At the PBE level, a (001)-oriented film of Ca₂CuO₃ (≈12-Å-thick layer) (remark: doubtful) shows a DOS near E_F (about ±0.2 eV) of 0.121 states/eV per atom. According to PBE, the (001) surface of TiRuSi in Pnma (7.2 Å film) has a DOS near E_F (about ±0.2 eV) of 1.085 states/eV per atom. According to LDA, IrO2 in P42/mnm has a DOS near E_F (about ±0.2 eV) of 0.447 states/eV per atom. At the PBE level, NiRu in P4/mmm shows a DOS near E_F (about ±0.2 eV) of 1.426 states/eV per atom. At the RPBE level, the (100) face of AgCoAl in I4mm, #107 (4.3-Å-thick slab) shows a DOS near E_F (about ±0.2 eV) of 1.460 states/eV per atom. According to PBE, the (101) face of RuNiSi₄ in P4/mmm, #123 (9.6-Å-thick slab) has a DOS near E_F (about ±0.2 eV) of 0.496 states/eV per atom. According to PBE, a (001)-oriented film of AlAs (approx. thickness 8 Å, Ga instead of the outermost Al) has a DOS near E_F (about ±0.2 eV) of 0.443 states/eV per atom. At the r2SCAN+rVV10 level, HfTa2Ge6 in C222 shows a DOS near E_F (about ±0.2 eV) of 0.235 states/eV per atom.